* ordered ScIn0.5Ga0.5O3 (space group R3, #146): r²SCAN energy of mixing from ScInO3 and ScGaO3 in the R32 structure -1.956 meV/atom